DFT results

## α-cristobalite SiO2(101) with 4.9 single silanols per nm², band of the bend of OH bonded to Si (mixed with the Si-O stretch of OH bonded to Si; motion of the slab's own bonds; the lower in wavenumber of 2 such; one mode per cell) at the reacting site before the step O-SiMe3* + AlCl3 → O-AlCl2* + SiMe3Cl (earlier: SiMe3(NMe2) binds at O-H and loses NMe2 as HNMe2), 1.6 nm² cell
GGA-PBEsol results
remark: not checked against measurements; rough, from few k-points
infrared intensity (per cell, summed over both in-plane directions): 190 km/mol

## H/Si(100)-(2×1) at 1 ML coverage (one H on each dimerized Si), band of the scissor of CH2 bonded to two C (mixed with the antisymmetric deformation of CH3 bonded to O; one mode per cell) at the reacting site after the step Si-H* + Si(nPr)(OMe)3 → Si-Si(nPr)(OMe)2* + MeOH, cell area 1.2 nm²
r²SCAN+rVV10 results
remark: not checked against measurements; the product may have lower forms
infrared intensity (per cell, field normal to the surface): 0.6 km/mol

## amorphous InGaZnO4 with 6.9 OH per nm², band of the bend of OH bonded to Ga and In (the higher in wavenumber of 2 such; one mode per cell) at the reacting site after the step O-H* + HfCl4 → O-HfCl3* + HCl, 1.2 nm² cell
rev-vdW-DF2 results
remark: not checked against measurements; one small patch, and a learned potential made the glass; the product may have lower forms
infrared intensity (per cell, field normal to the surface): 4.7 km/mol

## amorphous Si₃N₄ with 4.3 NH₂/nm² and 4.3 NH/nm², band of the antisymmetric deformation of CH3 bonded to Si (6 modes per cell) at the reacting site after the step N-H* + SiMe3(NMe2) → N-SiMe3* + HNMe2, cell area 1.2 nm²
rev-vdW-DF2 results
remark: not checked against measurements; one small patch, and a learned potential made the glass; the product may have lower forms
infrared intensity (per cell, field normal to the surface): 4.8 km/mol